gas-phase dissociation dmae⁻ → (CH3)2NCH2CH2⁻ + O, parent molecule: 2-dimethylaminoethoxyl radical by ωB97M-V//ωB97X-D3(BJ) (remark: not checked against measurements) -> dissociation energy D_0 5.57 eV
Ga DB backed by three As atoms near the GaAs(110)/HfO2 interface, 1.0 Å into the GaAs from interface 2, the lower (110) face of GaAs against HfO2, total charge 0, reaction: Ga• + HF → Ga-F + H by r2SCAN+rVV10 (remark: one path at one site in one model; the released atom ends up bonded, not free; not checked against measurements) -> reaction energy -0.92 eV
W(110) (clean surface), reaction Mo(MeCp)(CO)2(NO) → Mo(MeCp)(CO)(NO)* + CO* (Mo(MeCp)(CO)2(NO) = dicarbonyl(methylcyclopentadienyl)(nitrosyl)molybdenum) at a full inhibitor layer of (dimethylamino)trimethylsilane (bound by SiMe3(NMe2) → SiC5H14N* + ½ H2; 2.0 per nm²), 1.48 nm² cell by r2SCAN+rVV10 (remark: not checked against measurements; other bonds change too; the inhibitors move aside, over an unknown barrier) -> E(adsorbed products) − E(separated reactants) -8.11 eV
InGaZnO4 in the amorphous state, Zn atom (bonded to 4 O; 3.35 Å from the defect) at an O vacancy holding one H (charge +1; as H on metal; the missing O was bonded to 1 In and 2 Ga; nearest metals Ga at 1.9 Å, Ga at 2.1 Å, In at 2.3 Å, Zn at 2.8 Å and Zn at 3.1 Å) by r2SCAN (remark: not checked against measurements; a learned potential made the glass; includes a lasting rearrangement of the glass; without the cell's charged background, about 0.2 eV higher per unit of positive charge; with the core hole its sign may differ) -> initial-state Zn 1s core-level shift (CLS) from the mean Zn binding energy in the defect-free film 0.30 eV, initial-state ΔBE(Zn 1s) vs. the same atom without the defect -0.07 eV
Al7BN8 (Cm), Na on B's site, an ordered alloy, with the pure elements as reservoirs by r2SCAN with HSE06 band edges (remark: not converged with the cell's size; not checked against measurements) -> energy of defect formation with the Fermi level at the gap centre 1.53 eV, lowest-formation-energy charge state at midgap -2 e
gas-phase reaction Ru(EtCp)2 + SiH(NH2)3 → RuH(EtCp) + Si(NH2)3(cyclo[C(CH2CH3)CHCHCHCH]), second reactant: a molecular model of a hydride on nitride; surface modeled: silicon nitride by r2SCAN-D4//ωB97X-D3(BJ) (remark: not checked against measurements; the saddle lies below the separated products; another of the model's groups binds in the highest saddle, which may lie too low) -> enthalpy barrier at 298 K with respect to the free reactants on the singlet potential energy surface 201.4 kJ mol⁻¹
GaAs (F-43m), under a constant hydrostatic pressure of 8 GPa, in shear on (111) along [11-2], other stresses relaxed, stress and strain counted from the hydrostatic state by r2SCAN -> volume strain ε_V under 1.4% applied shear strain 0.0 %, volume strain ε_V under 3.5% applied shear strain 0.0 %, volume strain ε_V under 7% applied shear strain -0.1 %, volume strain ε_V under 10.5% applied shear strain -0.2 %, volume strain ε_V under 14% applied shear strain -0.5 %, volume strain ε_V under 17.5% applied shear strain -0.7 %
otherwise clean Si(001)-2×1, reaction AsH* → As* + H* (decomposition of an adsorbed fragment; the group's H moves to a surface Si atom that is two bonds from its site) bridging the two atoms of one dimer (Si and Si), 2.36 nm² cell by HSE06-D3(BJ)//r2SCAN+rVV10 (remark: r2SCAN+rVV10 missed its lab check on barriers; a spin crossing wasn't calculated; the path was followed in a higher electronic state) -> activation energy 0.94 eV
gas-phase DEA reaction MoOBr4 + e⁻ → MoBr4 + O⁻ by PBE0-D3(BJ)//ωB97X-D3(BJ) (remark: not checked against measurements) -> thermochemical threshold at 0 K 3.00 eV
C (Fd-3m), interstitial Ti, neutral by r2SCAN -> distance between Ti and its 3 nearest C neighbours 1.82 angstrom, spring constant along the Ti–C axis for each of the 3 nearest C atoms 26.0 eV/Å², 4th shortest Ti–C interatomic distance 1.84 angstrom, bond-stretching force constant k between Ti and its 4th closest C atom 39.3 eV/Å², Ti–C distance (5th to 7th nearest C atoms) 1.91 angstrom, Ti–C stretching force constant for the 5th to 7th nearest C atoms 17.7 eV/Å²
isolated slab with 5 metal-atom layers built from bulk non-polar Pbcn HfO2 in the (010) orientation, indexed on a 4.9 × 5.7 × 5.2 Å cell, bare by HSE06 on r2SCAN+rVV10 geometries (remark: not checked against measurements; the k-mesh can miss a band edge) -> χ (bulk CBM, two-surface average) 2.06 eV
Σ7 (321) symmetric tilt boundary about [-111] in CsCl-type RuAl with silicon in place of ruthenium, 3.0 solute atoms per nm² by PBEsol + Landauer transport (remark: the same calculation in r2SCAN missed its lab check on pure metals' clean boundaries; the solute changed the boundary's structure; may not be converged) -> increase in resistance-area product over the clean boundary 0.63 fΩ m², Sharvin-corrected specific resistance 1.70 fΩ m², R̄ 70.0 %, Landauer G/A 0.4112 ×10¹⁵ S/m²
the reaction Ru(CH3C(O)CHC(CH2)O)* → Ru* + CH3C(O)CHC(CH2)O* on Ru(0001) by rev-vdW-DF2 (remark: this method puts whole depositions too far uphill) -> surface reaction energy ΔE, each adsorbate in its own cell -0.05 eV
neutral Mg atom interacting with a neutral Cl atom in vacuum, lowest electronic state found, relative to the separate atoms by scalar-relativistic LDA (remark: not checked against measurements) -> interaction energy at a separation of 1.5 Å 4.557 eV, interaction energy at a separation of 1.6 Å 1.318 eV, interaction energy at a separation of 1.8 Å -2.175 eV, interaction energy at a separation of 2 Å -3.463 eV
ZrRe2 (P63/mmc), r2SCAN structure by HSE06 + Boltzmann transport with a constant mean free path (remark: not checked against measurements) -> transverse ordinary magnetoresistance Δρ/ρ_0 (three-axis mean, B × mean free path = 100 T·nm) 0.96 %, transverse ordinary magnetoresistance Δρ/ρ_0 (three-axis mean, B × mean free path = 1000 T·nm) 33 %, three-axis-averaged longitudinal orbital magnetoresistance at Bλ = 100 T·nm 0.30 %, three-axis-averaged longitudinal orbital magnetoresistance at Bλ = 1000 T·nm 6.3 %
amorphous Si3N4 with 4.3 NH2 and 4.3 NH per nm², reaction N-H* + Mo(NtBu)2(NMe2)2 → N-Mo(NtBu)2(NMe2)* + HNMe2 (Mo(NtBu)2(NMe2)2 = bis(tert-butylimido)bis(dimethylamido)molybdenum) at a full inhibitor layer of butanal (bound by butanal → C4H8O*; 0.9 per nm²), 1.16 nm² cell by rev-vdW-DF2//r2SCAN+rVV10 (remark: not checked against measurements; crowded by its periodic images; its edge-sharing tetrahedra may be unusually reactive; one patch of a glass that a learned potential made; the slab has a lower form) -> activation barrier relative to the adsorbed state 0.88 eV
HfO2:Ca (Pca2₁, 3.12% cation-site substitution, 1.56% of O sites vacant for charge balance), (111) film at +2% biaxial strain, one quasi-random Hf31CaO63 cell, uniform polarization reversal through the tetragonal structure by LDA (remark: the same calculation in r2SCAN+rVV10 missed its lab check; the tetragonal structure is no minimum here, so the path may pass by others; real films switch at far lower fields) -> theoretical intrinsic coercivity from the steepest slope of the polarization-reversal path, forward 12.0 MV/cm, ideal coercive field from the steepest point of the switching energy profile, backward 9.9 MV/cm
a free-standing (001) film of 2 cation layers cut from tetragonal (P42/nmc) Hf0.5Zr0.5O2, indexed on a 3.6 × 3.6 × 5.2 Å cell, Hf and Zr in alternate planes, with 2 H2O taken up on each face per 26 Å² cell by one-shot HSE06 on r2SCAN+rVV10 orbitals and geometries (remark: not checked against measurements; the film left that phase as it relaxed, and what it became depends on the search) -> slab energy in excess of the bulk crystal and free H2O at 0 K, divided by the total area of both surfaces -0.070 J m-2, energy with respect to the bulk monoclinic (P21/c) phase and isolated H2O at 0 K 69.3 meV per cation
amorphous SiO2 with 4.1 OH per nm², reaction O-H* + HfCp(NMe2)3 → O-Hf(C5H5)(NMe2)2* + HNMe2 (HfCp(NMe2)3 = (cyclopentadienyl)tris(dimethylamido)hafnium) at a full inhibitor layer of butylphosphonic acid (bound by BuPO3H2 + OH* → PC4H10O3* + H2O; 3.4 per nm²), 1.45 nm² cell, gas at 10 Pa by transition-state theory on r2SCAN+rVV10 (remark: not checked against measurements; from a constrained structure, not a true saddle; one patch of a glass that a learned potential made; the separated products may be too high; the slab has a lower form; the true top may be higher; with estimated vibrations) -> log10 of net reaction events per site per second at 150 °C, disregarding competing reactions -25.9, log10 of net reaction events per site per second at 250 °C, disregarding competing reactions -21.9, log10 of net reaction events per site per second at 350 °C, disregarding competing reactions -19.2
Hf in place of one Cu atom in the top plane of the Cu(110) surface by BEEF-vdW on rescaled rev-vdW-DF2 geometries (remark: the same calculation in rev-vdW-DF2 missed its lab check on pure metals) -> formation energy of substitutional Hf on the Cu site (referenced to the elemental solids) 0.78 eV, impurity segregation energy, E(this site) − E(same site type 3.7 Å deep) 0.43 eV
Ta2Se3 (P21/m), r2SCAN structure, axes b < a < c by r2SCAN+SOC + Boltzmann transport with a constant relaxation time (remark: the same calculation in r2SCAN missed its lab check on Hall coefficients for a constant mean free path; a component's sign depends on the scattering that is assumed; so anisotropic that a polycrystal's value can lie far from the mean) -> orientationally averaged weak-field ordinary Hall coefficient at 295 K 3.29 ×10⁻¹⁰ m³/C
reaction Mo(C2H5)Cp2Cl* → MoCp2Cl* + C2H5* on Mo(110) by RPBE//rev-vdW-DF2 (remark: this method puts whole depositions too far uphill) -> surface reaction energy ΔE, each adsorbate in its own cell -0.66 eV
substrate-free ZrO2 film with a thickness of 2 cation layers, cut parallel to the (111) plane of the polar Pca21 crystal, polar axis c, with 4 × (O replaced by 2 F) on each face per 46 Å² cell, faces named by its polarization as cut by one-shot HSE06 on r2SCAN+rVV10 orbitals and geometries (remark: not checked against measurements; the film left that phase as it relaxed, and what it became depends on the search; the phase may yet survive in DFT; the k-mesh can miss a band edge) -> ionization energy (IE) of the surface toward which the polarization points 10.42 eV, ionization potential of the negatively polarized surface 9.99 eV, electron affinity χ of the positively poled surface 4.25 eV, depth of the conduction band minimum below the vacuum level of the negative polar face 3.82 eV, theoretical band gap (counting any surface states) 6.17 eV
a-Al2O3/a-InGa3Zn2O8 stack, model's 2 O atoms bonded to two Al, one Ga and one Zn in the amorphous Al2O3 in a stack by PBEsol on HSE06 geometries (remark: atoms' shifts narrowly missed their lab check; one small model of the interface; includes this model's interface dipole) -> mean initial-state O 1s binding energy shift relative to the average in the amorphous InGa3Zn2O8 interior -0.06 eV, lowest initial-state O 1s BE shift with respect to the average line position inside the a-InGa3Zn2O8 -0.20 eV, maximum initial-state O 1s XPS chemical shift, measured from the mean peak position inside the amorphous InGa3Zn2O8 0.08 eV